Relaxed structures from a DFT study of the reaction O-H* + Si2Cl6 → O-Si(SiCl3)Cl2* + HCl (first ligand exchange; SiCl3 = trichlorosilyl) on chlorinated α-Al2O3(0001), with 5.1 terminal Cl and 5.1 bridging OH per nm²

They can include metastable forms, forms that only their symmetry keeps from distorting, and reference structures, such as a clean host or a free molecule. Many lattices were held, and may come from another functional. Learned potentials proposed many of the starting structures, and made any amorphous part.

A slab (56 Al, 14 Cl, 14 H and 84 O atoms), relaxed in r2SCAN+rVV10 with the first 49 atoms held:
168
Lattice="12.5758 0 0 -6.2879 10.891 0 0 0 32.5" pbc="T T F"
Cl 7.958 1.451 6
Cl 3.473 2.996 6
Cl -1.035 4.543 6
Cl 7.07 6.114 6
Cl 2.557 7.667 6
Cl -1.926 9.218 6
Cl 6.163 10.778 6.001
H 1.761 1.189 7.833
H 9.84 2.75 7.829
H 5.354 4.301 7.833
H 0.86 5.86 7.831
H -3.632 7.416 7.831
H 4.453 8.972 7.831
H -0.038 10.528 7.832
Al 7.937 1.525 8.087
Al 3.446 3.079 8.087
Al -1.046 4.635 8.087
Al 7.04 6.192 8.087
Al 2.547 7.748 8.087
Al -1.944 9.303 8.087
Al 6.141 10.86 8.087
O 1.212 1.088 8.631
O 9.296 2.645 8.631
O 4.805 4.2 8.631
O 0.312 5.756 8.629
O -4.177 7.312 8.631
O 3.905 8.868 8.629
O -0.585 10.424 8.63
O 10.987 0.624 8.8
O 3.785 1.535 8.829
O 6.496 2.179 8.801
O -0.706 3.09 8.828
O 2.005 3.735 8.8
O 7.377 4.646 8.828
O -2.487 5.291 8.801
O 2.886 6.202 8.827
O 5.598 6.847 8.8
O -1.605 7.758 8.828
O 1.106 8.403 8.801
O 6.479 9.314 8.828
O -3.385 9.959 8.801
O 1.988 10.87 8.827
Al 5.338 1.126 9.641
Al 0.847 2.682 9.64
Al 8.931 4.238 9.641
Al 4.44 5.794 9.639
Al -0.051 7.349 9.64
Al -4.543 8.906 9.641
Al 3.542 10.462 9.64
Al 2.734 0.52 9.984
Al 10.819 2.076 9.983
Al 6.327 3.632 9.985
Al 1.836 5.188 9.984
Al -2.656 6.744 9.984
Al 5.429 8.299 9.984
Al 0.937 9.856 9.984
O 4.308 0.079 10.878
O 6.745 0.546 10.91
O 9.61 0.964 10.921
O -0.183 1.635 10.878
O 2.253 2.102 10.91
O 5.119 2.519 10.922
O 7.901 3.191 10.878
O 10.338 3.658 10.91
O 0.627 4.076 10.922
O 3.41 4.747 10.877
O 5.846 5.214 10.91
O 8.711 5.632 10.922
O -1.081 6.303 10.878
O 1.355 6.77 10.909
O 4.22 7.187 10.921
O 7.003 7.859 10.878
O -3.136 8.326 10.91
O -0.271 8.743 10.922
O 2.512 9.415 10.877
O 4.948 9.882 10.909
O -4.763 10.299 10.922
Al 12.562 0.004 11.735
Al 8.07 1.559 11.735
Al 3.579 3.115 11.736
Al -0.912 4.671 11.735
Al 7.172 6.227 11.735
Al 2.68 7.783 11.735
Al -1.811 9.339 11.735
Al 5.407 1.031 12.24
Al 0.915 2.586 12.24
Al 9 4.142 12.24
Al 4.508 5.698 12.24
Al 0.016 7.254 12.24
Al -4.475 8.81 12.24
Al 3.61 10.365 12.24
O 8.358 0.07 13.054
O 11.223 0.489 13.066
O 1.085 0.955 13.099
O 3.867 1.626 13.054
O 6.732 2.044 13.065
O 9.17 2.51 13.099
O -0.625 3.182 13.054
O 2.241 3.6 13.066
O 4.679 4.066 13.099
O 7.46 4.738 13.054
O -2.251 5.156 13.065
O 0.187 5.622 13.098
O 2.968 6.293 13.053
O 5.834 6.712 13.065
O 8.271 7.178 13.099
O -1.523 7.849 13.054
O 1.342 8.267 13.066
O 3.78 8.734 13.098
O 6.561 9.405 13.054
O -3.149 9.823 13.065
O -0.711 10.29 13.099
Al 2.659 0.514 13.996
Al 10.743 2.07 13.997
Al 6.252 3.625 13.997
Al 1.76 5.181 13.997
Al -2.731 6.737 13.997
Al 5.353 8.293 13.997
Al 0.862 9.849 13.997
Al 8.139 1.464 14.331
Al 3.648 3.021 14.332
Al -0.845 4.577 14.331
Al 7.24 6.133 14.331
Al 2.748 7.688 14.331
Al -1.742 9.244 14.331
Al -6.234 10.801 14.331
O 6.982 0.412 15.179
O 9.691 1.052 15.151
O 2.49 1.969 15.178
O 5.2 2.607 15.152
O -2.002 3.525 15.179
O 0.708 4.164 15.15
O 6.083 5.08 15.178
O 8.792 5.72 15.151
O 1.591 6.636 15.178
O 4.301 7.276 15.151
O -2.9 8.192 15.178
O -0.19 8.831 15.152
O 5.185 9.748 15.179
O -4.682 10.388 15.151
O -0.313 1.502 15.349
O 7.77 3.057 15.345
O 3.281 4.613 15.35
O -1.212 6.169 15.346
O 6.872 7.725 15.348
O 2.382 9.281 15.348
O -2.111 10.836 15.346
Al 5.537 1.062 15.893
Al 1.047 2.62 15.893
Al 9.129 4.174 15.892
Al 4.64 5.732 15.893
Al 0.147 7.285 15.893
Al -4.344 8.843 15.892
Al 3.741 10.398 15.894
H 11.714 1.395 16.148
H 7.224 2.952 16.145
H -1.759 6.063 16.146
H 6.326 7.618 16.148
H 1.832 9.175 16.146
H -2.658 10.73 16.146
H 2.735 4.504 16.15
Cl 5.511 1.13 17.979
Cl 1.035 2.703 17.978
Cl 9.097 4.24 17.977
Cl 4.626 5.813 17.979
Cl 0.121 7.351 17.979
Cl -4.366 8.919 17.978
Cl 3.722 10.476 17.98

A slab (56 Al, 20 Cl, 14 H, 84 O and 2 Si atoms), relaxed in r2SCAN+rVV10 with the first 49 atoms held:
176
Lattice="12.5758 0 0 -6.2879 10.891 0 0 0 32.5" pbc="T T F"
Cl 7.958 1.451 6
Cl 3.473 2.996 6
Cl -1.035 4.543 6
Cl 7.07 6.114 6
Cl 2.557 7.667 6
Cl -1.926 9.218 6
Cl 6.163 10.778 6.001
H 1.761 1.189 7.833
H 9.84 2.75 7.829
H 5.354 4.301 7.833
H 0.86 5.86 7.831
H -3.632 7.416 7.831
H 4.453 8.972 7.831
H -0.038 10.528 7.832
Al 7.937 1.525 8.087
Al 3.446 3.079 8.087
Al -1.046 4.635 8.087
Al 7.04 6.192 8.087
Al 2.547 7.748 8.087
Al -1.944 9.303 8.087
Al 6.141 10.86 8.087
O 1.212 1.088 8.631
O 9.296 2.645 8.631
O 4.805 4.2 8.631
O 0.312 5.756 8.629
O -4.177 7.312 8.631
O 3.905 8.868 8.629
O -0.585 10.424 8.63
O 10.987 0.624 8.8
O 3.785 1.535 8.829
O 6.496 2.179 8.801
O -0.706 3.09 8.828
O 2.005 3.735 8.8
O 7.377 4.646 8.828
O -2.487 5.291 8.801
O 2.886 6.202 8.827
O 5.598 6.847 8.8
O -1.605 7.758 8.828
O 1.106 8.403 8.801
O 6.479 9.314 8.828
O -3.385 9.959 8.801
O 1.988 10.87 8.827
Al 5.338 1.126 9.641
Al 0.847 2.682 9.64
Al 8.931 4.238 9.641
Al 4.44 5.794 9.639
Al -0.051 7.349 9.64
Al -4.543 8.906 9.641
Al 3.542 10.462 9.64
Al 2.734 0.52 9.984
Al 10.818 2.076 9.983
Al 6.327 3.632 9.984
Al 1.836 5.188 9.983
Al -2.656 6.744 9.983
Al 5.429 8.299 9.983
Al 0.937 9.856 9.984
O 4.308 0.08 10.878
O 6.745 0.547 10.911
O 9.61 0.964 10.922
O -0.183 1.635 10.878
O 2.253 2.102 10.91
O 5.119 2.52 10.922
O 7.901 3.191 10.879
O 10.338 3.658 10.91
O 0.628 4.076 10.922
O 3.41 4.747 10.877
O 5.847 5.214 10.91
O 8.711 5.632 10.922
O -1.081 6.303 10.878
O 1.355 6.769 10.909
O 4.22 7.187 10.92
O 7.002 7.859 10.878
O -3.137 8.326 10.91
O -0.271 8.743 10.922
O 2.512 9.415 10.877
O 4.948 9.882 10.909
O -4.763 10.299 10.922
Al 12.561 0.004 11.735
Al 8.071 1.56 11.737
Al 3.58 3.115 11.734
Al -0.913 4.671 11.736
Al 7.172 6.228 11.735
Al 2.681 7.783 11.734
Al -1.811 9.339 11.734
Al 5.407 1.031 12.24
Al 0.915 2.587 12.239
Al 8.999 4.142 12.241
Al 4.509 5.697 12.239
Al 0.017 7.254 12.24
Al -4.476 8.81 12.24
Al 3.609 10.366 12.239
O 8.359 0.071 13.055
O 11.223 0.488 13.066
O 1.085 0.956 13.098
O 3.868 1.626 13.053
O 6.733 2.044 13.067
O 9.17 2.51 13.101
O -0.624 3.182 13.053
O 2.241 3.599 13.066
O 4.679 4.067 13.1
O 7.46 4.737 13.055
O -2.251 5.156 13.066
O 0.186 5.622 13.099
O 2.969 6.292 13.051
O 5.833 6.711 13.066
O 8.269 7.179 13.098
O -1.524 7.849 13.052
O 1.343 8.268 13.063
O 3.781 8.734 13.097
O 6.561 9.406 13.055
O -3.15 9.824 13.065
O -0.712 10.291 13.098
Al 2.658 0.515 13.994
Al 10.743 2.07 13.997
Al 6.253 3.625 13.999
Al 1.761 5.18 13.995
Al -2.733 6.738 13.994
Al 5.353 8.294 13.998
Al 0.862 9.849 13.998
Al 8.14 1.464 14.335
Al 3.649 3.021 14.329
Al -0.844 4.576 14.332
Al 7.239 6.133 14.33
Al 2.75 7.687 14.327
Al -1.744 9.245 14.328
Al -6.236 10.801 14.33
O 8.792 5.721 15.149
O -0.193 8.832 15.145
O 6.981 0.412 15.178
O 9.692 1.052 15.156
O 2.494 1.967 15.176
O 5.201 2.609 15.153
O -2.002 3.524 15.177
O 0.709 4.163 15.152
O 6.084 5.08 15.18
O 1.593 6.633 15.169
O 4.301 7.276 15.15
O -2.902 8.192 15.172
O 5.184 9.75 15.18
O -4.683 10.39 15.15
O -0.315 1.504 15.343
O 3.281 4.613 15.347
O 6.871 7.726 15.345
O 2.378 9.277 15.343
O -2.11 10.835 15.348
O 7.774 3.057 15.353
O -1.211 6.168 15.352
Al 5.536 1.062 15.892
Al 1.049 2.615 15.888
Al 9.133 4.178 15.894
Al 4.639 5.731 15.893
Al 0.15 7.287 15.879
Al -4.345 8.844 15.887
Al 3.736 10.394 15.895
H 11.71 1.402 16.14
H 2.732 4.506 16.146
H 6.327 7.619 16.147
H -2.662 10.733 16.145
H 7.223 2.949 16.15
H -1.758 6.059 16.152
H 1.844 9.163 16.152
Cl 5.516 1.137 17.977
Cl 1.039 2.668 17.974
Cl 9.142 4.275 17.979
Cl 4.617 5.811 17.978
Cl 0.19 7.401 17.96
Cl -4.362 8.916 17.972
Cl 3.682 10.438 17.98
Cl -2.515 7.117 20.538
Cl -0.196 4.751 20.556
Cl 2.488 7.4 20.793
Cl 0.154 9.754 20.807
Si -0.902 6.386 21.537
Si 0.779 8.034 21.695
Cl -1.483 5.835 23.405
Cl 1.17 8.404 23.655

A slab (56 Al, 20 Cl, 14 H, 84 O and 2 Si atoms), relaxed in r2SCAN+rVV10 with the first 49 atoms held:
176
Lattice="12.5758 0 0 -6.2879 10.891 0 0 0 32.5" pbc="T T F"
Cl 7.958 1.451 6
Cl 3.473 2.996 6
Cl -1.035 4.543 6
Cl 7.07 6.114 6
Cl 2.557 7.667 6
Cl -1.926 9.218 6
Cl 6.163 10.778 6.001
H 1.761 1.189 7.833
H 9.84 2.75 7.829
H 5.354 4.301 7.833
H 0.86 5.86 7.831
H -3.632 7.416 7.831
H 4.453 8.972 7.831
H -0.038 10.528 7.832
Al 7.937 1.525 8.087
Al 3.446 3.079 8.087
Al -1.046 4.635 8.087
Al 7.04 6.192 8.087
Al 2.547 7.748 8.087
Al -1.944 9.303 8.087
Al 6.141 10.86 8.087
O 1.212 1.088 8.631
O 9.296 2.645 8.631
O 4.805 4.2 8.631
O 0.312 5.756 8.629
O -4.177 7.312 8.631
O 3.905 8.868 8.629
O -0.585 10.424 8.63
O 10.987 0.624 8.8
O 3.785 1.535 8.829
O 6.496 2.179 8.801
O -0.706 3.09 8.828
O 2.005 3.735 8.8
O 7.377 4.646 8.828
O -2.487 5.291 8.801
O 2.886 6.202 8.827
O 5.598 6.847 8.8
O -1.605 7.758 8.828
O 1.106 8.403 8.801
O 6.479 9.314 8.828
O -3.385 9.959 8.801
O 1.988 10.87 8.827
Al 5.338 1.126 9.641
Al 0.847 2.682 9.64
Al 8.931 4.238 9.641
Al 4.44 5.794 9.639
Al -0.051 7.349 9.64
Al -4.543 8.906 9.641
Al 3.542 10.462 9.64
Al 2.74 0.519 9.985
Al 10.821 2.071 9.981
Al 6.324 3.63 9.982
Al 1.842 5.19 9.988
Al -2.66 6.749 9.978
Al 5.424 8.3 9.984
Al 0.938 9.853 9.989
O 4.314 0.073 10.88
O 6.745 0.54 10.905
O 9.614 0.967 10.916
O -0.177 1.634 10.872
O 2.259 2.108 10.911
O 5.121 2.52 10.912
O 7.905 3.192 10.871
O 10.341 3.666 10.909
O 0.63 4.079 10.924
O 3.405 4.748 10.884
O 5.84 5.211 10.903
O 8.714 5.633 10.927
O -1.083 6.305 10.878
O 1.354 6.763 10.926
O 4.212 7.181 10.924
O 7 7.859 10.866
O -3.132 8.322 10.912
O -0.271 8.735 10.932
O 2.513 9.414 10.875
O 4.948 9.885 10.905
O -4.759 10.301 10.918
Al 12.56 0.003 11.737
Al 8.071 1.553 11.725
Al 3.592 3.115 11.738
Al -0.91 4.681 11.687
Al 7.151 6.227 11.724
Al 2.684 7.79 11.755
Al -1.805 9.338 11.753
Al 5.418 1.01 12.246
Al 0.943 2.577 12.239
Al 8.987 4.14 12.23
Al -4.48 8.83 12.223
Al 3.611 10.359 12.244
Al 4.487 5.698 12.252
Al 0.035 7.257 12.269
O 8.361 0.075 13.045
O 3.875 1.621 13.032
O 6.735 2.04 13.041
O -0.626 3.135 13.03
O 7.46 4.748 13.043
O 6.563 9.408 13.035
O 11.231 0.491 13.069
O 1.096 0.946 13.089
O 9.18 2.522 13.074
O 2.227 3.614 13.093
O 4.679 4.062 13.089
O -2.232 5.167 13.083
O 0.171 5.617 13.146
O 2.953 6.288 13.1
O 5.821 6.707 13.057
O 8.234 7.187 13.066
O -1.516 7.821 13.075
O 1.354 8.269 13.075
O 3.789 8.721 13.078
O -3.131 9.802 13.057
O -0.693 10.266 13.123
Al -2.815 6.775 13.9
Al 2.69 0.492 13.976
Al 10.724 2.05 13.984
Al 6.255 3.616 13.999
Al 5.348 8.29 13.989
Al 1.751 5.226 14.105
Al 0.899 9.838 14.056
Al -0.817 4.467 14.224
Al 8.124 1.471 14.306
Al 3.649 3.024 14.317
Al 7.223 6.123 14.328
Al -6.195 10.797 14.335
Al 2.732 7.698 14.368
Al -1.68 9.206 14.384
O 9.683 1.09 15.115
O 2.496 1.943 15.125
O 5.192 2.6 15.129
O 8.834 5.736 15.126
O -4.636 10.357 15.112
O 6.986 0.429 15.187
O 7.759 3.082 15.234
O -1.977 3.571 15.187
O 0.647 4.179 15.193
O 6.076 5.077 15.166
O 4.3 7.271 15.16
O -2.877 8.139 15.17
O -0.137 8.785 15.185
O 5.213 9.745 15.15
O 1.525 6.69 15.257
O 6.882 7.709 15.315
O 2.462 9.349 15.293
O -0.26 1.482 15.44
O 3.269 4.596 15.385
O -2.08 10.816 15.36
Al 5.546 1.08 15.914
Al 1.102 2.619 15.889
Al 9.125 4.187 15.881
Al 4.642 5.728 15.911
Al -4.331 8.82 15.883
Al 3.801 10.46 15.865
H 7.311 2.968 16.099
H 6.348 7.626 16.129
H 2.846 4.351 16.243
H 2.128 9.069 16.22
H -2.626 10.711 16.161
H 11.796 1.274 16.253
Al 0.393 7.586 16.406
H 0.006 5.232 17.196
O -0.415 6.111 17.269
Cl 1.985 8.186 17.811
Cl 10.517 0.058 17.867
Cl 1.712 3.029 17.858
Cl 8.665 3.801 17.881
Cl -1.174 8.576 17.888
Cl -4.739 9.042 17.917
Cl 5.504 1.25 17.988
Cl 4.755 5.748 17.991
Si -1.043 6.384 18.944
Cl -0.846 4.331 19.393
Cl -3.026 6.587 19.364
Cl 2.121 6.191 20.656
Si 0.309 7.114 20.727
Cl 0.551 9.119 20.908
Cl -0.695 6.456 22.371

A slab (56 Al, 20 Cl, 14 H, 84 O and 2 Si atoms), relaxed in r2SCAN+rVV10 with the first 49 atoms held:
176
Lattice="12.5758 0 0 -6.2879 10.891 0 0 0 32.5" pbc="T T F"
Cl 7.958 1.451 6
Cl 3.473 2.996 6
Cl -1.035 4.543 6
Cl 7.07 6.114 6
Cl 2.557 7.667 6
Cl -1.926 9.218 6
Cl 6.163 10.778 6.001
H 1.761 1.189 7.833
H 9.84 2.75 7.829
H 5.354 4.301 7.833
H 0.86 5.86 7.831
H -3.632 7.416 7.831
H 4.453 8.972 7.831
H -0.038 10.528 7.832
Al 7.937 1.525 8.087
Al 3.446 3.079 8.087
Al -1.046 4.635 8.087
Al 7.04 6.192 8.087
Al 2.547 7.748 8.087
Al -1.944 9.303 8.087
Al 6.141 10.86 8.087
O 1.212 1.088 8.631
O 9.296 2.645 8.631
O 4.805 4.2 8.631
O 0.312 5.756 8.629
O -4.177 7.312 8.631
O 3.905 8.868 8.629
O -0.585 10.424 8.63
O 10.987 0.624 8.8
O 3.785 1.535 8.829
O 6.496 2.179 8.801
O -0.706 3.09 8.828
O 2.005 3.735 8.8
O 7.377 4.646 8.828
O -2.487 5.291 8.801
O 2.886 6.202 8.827
O 5.598 6.847 8.8
O -1.605 7.758 8.828
O 1.106 8.403 8.801
O 6.479 9.314 8.828
O -3.385 9.959 8.801
O 1.988 10.87 8.827
Al 5.338 1.126 9.641
Al 0.847 2.682 9.64
Al 8.931 4.238 9.641
Al 4.44 5.794 9.639
Al -0.051 7.349 9.64
Al -4.543 8.906 9.641
Al 3.542 10.462 9.64
Al 2.739 0.519 9.985
Al 10.821 2.071 9.981
Al 6.323 3.631 9.982
Al 1.841 5.19 9.989
Al -2.659 6.749 9.979
Al 5.425 8.3 9.984
Al 0.938 9.852 9.988
O 4.313 0.073 10.879
O 6.744 0.538 10.902
O 9.613 0.966 10.916
O -0.179 1.636 10.873
O 2.258 2.109 10.911
O 5.12 2.52 10.91
O 7.905 3.193 10.869
O 10.343 3.667 10.91
O 0.628 4.079 10.927
O 3.405 4.748 10.883
O 5.84 5.212 10.903
O 8.716 5.633 10.927
O -1.083 6.305 10.881
O 1.354 6.763 10.927
O 4.212 7.181 10.923
O 7.001 7.859 10.867
O -3.132 8.321 10.912
O -0.271 8.735 10.932
O 2.512 9.414 10.874
O 4.948 9.886 10.905
O -4.76 10.301 10.917
Al 12.561 0.004 11.737
Al 8.07 1.554 11.721
Al 3.593 3.115 11.737
Al -0.911 4.682 11.692
Al 7.153 6.226 11.726
Al 2.683 7.79 11.753
Al -1.805 9.338 11.751
Al 5.416 1.009 12.243
Al 0.941 2.579 12.241
Al 8.987 4.14 12.231
Al -4.481 8.828 12.224
Al 3.611 10.36 12.243
Al 4.489 5.699 12.252
Al 0.034 7.256 12.271
O 8.36 0.072 13.045
O 3.874 1.623 13.028
O 6.732 2.037 13.033
O -0.626 3.135 13.041
O 7.461 4.752 13.039
O 6.561 9.408 13.033
O 11.23 0.492 13.071
O 1.094 0.946 13.084
O 9.182 2.519 13.068
O 2.224 3.617 13.096
O 4.678 4.062 13.087
O -2.234 5.165 13.09
O 2.955 6.287 13.096
O 5.824 6.71 13.058
O 8.236 7.189 13.072
O -1.516 7.819 13.08
O 1.353 8.27 13.075
O 3.789 8.722 13.076
O -3.131 9.801 13.055
O -0.694 10.266 13.121
O 0.169 5.614 13.152
Al -2.814 6.774 13.911
Al 2.688 0.493 13.971
Al 10.72 2.05 13.987
Al 6.257 3.615 13.994
Al 5.348 8.293 13.988
Al 1.754 5.223 14.105
Al 0.896 9.84 14.057
Al -0.823 4.466 14.235
Al 8.121 1.469 14.299
Al 3.651 3.023 14.317
Al 7.225 6.126 14.332
Al -6.198 10.801 14.333
Al 2.738 7.699 14.361
Al -1.686 9.209 14.381
O 9.679 1.091 15.115
O 2.492 1.943 15.113
O 5.193 2.598 15.13
O 8.832 5.734 15.136
O 5.212 9.746 15.15
O -4.64 10.357 15.1
O 6.985 0.431 15.189
O 7.752 3.081 15.195
O -1.987 3.573 15.201
O 0.643 4.18 15.214
O 6.075 5.075 15.159
O 1.533 6.691 15.243
O 4.303 7.272 15.155
O -2.877 8.141 15.175
O -0.142 8.796 15.19
O 6.889 7.708 15.336
O 2.462 9.345 15.299
O -0.258 1.485 15.447
O 3.273 4.595 15.392
O -2.088 10.817 15.35
Al 5.541 1.076 15.913
Al 1.111 2.615 15.905
Al 9.104 4.178 15.886
Al 4.646 5.731 15.907
Al -4.328 8.83 15.888
Al 3.799 10.46 15.864
H 7.317 2.977 16.072
H 6.347 7.617 16.143
H 2.138 9.055 16.227
H -2.63 10.72 16.156
H 11.794 1.276 16.258
H 2.859 4.335 16.251
Al 0.397 7.583 16.378
H -0.075 5.213 16.926
O -0.484 6.09 17.078
Cl 8.449 3.734 17.836
Cl 1.977 8.15 17.811
Cl 10.516 0.055 17.866
Cl 1.813 2.991 17.853
Cl -1.16 8.498 17.936
Cl -4.667 9.139 17.923
Cl 5.427 1.177 17.99
Cl 4.81 5.794 17.984
Si -1.13 6.251 18.759
Cl -1.027 4.133 18.961
Cl -3.107 6.479 19.207
Cl 2.038 5.779 20.417
Si 0.233 6.692 20.624
Cl 0.484 8.654 21.061
Cl -0.769 5.824 22.169

A slab (56 Al, 20 Cl, 14 H, 84 O and 2 Si atoms), relaxed in r2SCAN+rVV10 with the first 49 atoms held:
176
Lattice="12.5758 0 0 -6.2879 10.891 0 0 0 32.5" pbc="T T F"
Cl 7.958 1.451 6
Cl 3.473 2.996 6
Cl -1.035 4.543 6
Cl 7.07 6.114 6
Cl 2.557 7.667 6
Cl -1.926 9.218 6
Cl 6.163 10.778 6.001
H 1.761 1.189 7.833
H 9.84 2.75 7.829
H 5.354 4.301 7.833
H 0.86 5.86 7.831
H -3.632 7.416 7.831
H 4.453 8.972 7.831
H -0.038 10.528 7.832
Al 7.937 1.525 8.087
Al 3.446 3.079 8.087
Al -1.046 4.635 8.087
Al 7.04 6.192 8.087
Al 2.547 7.748 8.087
Al -1.944 9.303 8.087
Al 6.141 10.86 8.087
O 1.212 1.088 8.631
O 9.296 2.645 8.631
O 4.805 4.2 8.631
O 0.312 5.756 8.629
O -4.177 7.312 8.631
O 3.905 8.868 8.629
O -0.585 10.424 8.63
O 10.987 0.624 8.8
O 3.785 1.535 8.829
O 6.496 2.179 8.801
O -0.706 3.09 8.828
O 2.005 3.735 8.8
O 7.377 4.646 8.828
O -2.487 5.291 8.801
O 2.886 6.202 8.827
O 5.598 6.847 8.8
O -1.605 7.758 8.828
O 1.106 8.403 8.801
O 6.479 9.314 8.828
O -3.385 9.959 8.801
O 1.988 10.87 8.827
Al 5.338 1.126 9.641
Al 0.847 2.682 9.64
Al 8.931 4.238 9.641
Al 4.44 5.794 9.639
Al -0.051 7.349 9.64
Al -4.543 8.906 9.641
Al 3.542 10.462 9.64
Al 2.739 0.52 9.985
Al 10.819 2.07 9.978
Al 6.325 3.632 9.983
Al 1.842 5.19 9.986
Al -2.66 6.747 9.981
Al 5.427 8.298 9.986
Al 0.937 9.855 9.989
O 4.313 0.073 10.885
O 6.742 0.539 10.907
O 9.61 0.957 10.911
O -0.176 1.629 10.862
O 2.26 2.109 10.908
O 5.119 2.519 10.91
O 7.9 3.195 10.867
O 10.338 3.664 10.899
O 0.631 4.084 10.916
O 3.406 4.751 10.881
O 5.842 5.213 10.903
O 8.713 5.636 10.926
O -1.079 6.31 10.878
O 1.355 6.767 10.93
O 4.212 7.182 10.924
O 7.007 7.859 10.871
O -3.126 8.323 10.922
O -0.27 8.736 10.94
O 2.507 9.41 10.88
O 4.945 9.879 10.903
O -4.756 10.299 10.918
Al 12.559 -0.001 11.73
Al 8.069 1.558 11.728
Al 3.595 3.121 11.734
Al -0.914 4.678 11.679
Al 7.156 6.225 11.738
Al 2.683 7.787 11.751
Al -1.804 9.342 11.759
Al 5.416 1.018 12.249
Al 0.944 2.575 12.227
Al 8.993 4.138 12.237
Al -4.475 8.826 12.229
Al 3.601 10.36 12.241
Al 4.498 5.699 12.252
Al 0.029 7.255 12.271
O 3.869 1.625 13.032
O 6.726 2.039 13.045
O 9.164 2.49 13.027
O -0.622 3.134 12.992
O 7.474 4.758 13.049
O 6.568 9.409 13.034
O 8.351 0.067 13.055
O 11.228 0.483 13.056
O 1.092 0.948 13.082
O 2.229 3.616 13.076
O 4.683 4.067 13.087
O -2.225 5.182 13.053
O 2.951 6.288 13.097
O 5.829 6.71 13.054
O 8.25 7.191 13.092
O -1.506 7.829 13.108
O 1.341 8.265 13.107
O 3.785 8.721 13.081
O -3.13 9.808 13.072
O -0.696 10.271 13.139
O 0.173 5.622 13.153
Al 10.7 2.047 13.944
Al -2.796 6.769 13.924
Al 2.677 0.515 13.973
Al 6.278 3.622 14.01
Al 5.362 8.283 13.979
Al 1.749 5.198 14.076
Al 0.891 9.857 14.06
Al -0.832 4.439 14.209
Al 8.122 1.493 14.324
Al 3.649 3.029 14.311
Al -6.205 10.809 14.327
Al 7.275 6.104 14.364
Al 2.749 7.698 14.352
Al -1.702 9.234 14.395
O 10.508 3.529 15.036
O 9.687 1.068 15.104
O 2.477 1.97 15.124
O 5.191 2.622 15.119
O 5.221 9.736 15.144
O -4.642 10.377 15.114
O 6.983 0.433 15.205
O 7.8 3.094 15.219
O 0.642 4.177 15.177
O 6.076 5.09 15.163
O 8.896 5.734 15.165
O 4.304 7.278 15.156
O -2.868 8.164 15.213
O 1.558 6.668 15.27
O 6.892 7.703 15.321
O -0.171 8.819 15.258
O 2.452 9.337 15.31
O -0.28 1.49 15.41
O 3.262 4.604 15.366
O -2.081 10.852 15.377
Al 5.553 1.123 15.919
Al 1.068 2.625 15.913
Al 4.641 5.73 15.896
Al -4.347 8.838 15.876
Al 3.811 10.449 15.852
H 7.33 3.085 16.091
Al 9.23 4.22 16.07
H 6.355 7.62 16.132
H -2.674 10.793 16.147
H 11.747 1.335 16.21
H 2.832 4.389 16.221
H 2.066 9.161 16.225
Al 0.465 7.567 16.308
H -0.998 5.734 17.372
O -0.778 6.783 17.389
Cl -1.56 4.138 17.666
Cl 7.853 4.143 17.774
Cl 1.59 2.772 17.936
Cl 1.69 8.387 17.897
Cl -4.76 9.052 17.915
Cl 4.165 10.853 17.883
Cl 5.448 1.424 17.981
Cl 4.571 5.806 17.98
Cl -1.426 9.343 18.749
Si -1.249 7.345 18.958
Cl -3.045 6.56 19.402
Cl 1.679 5.502 20.016
Si 0.246 6.762 20.685
Cl 1.069 8.45 21.449
Cl -0.83 5.834 22.133
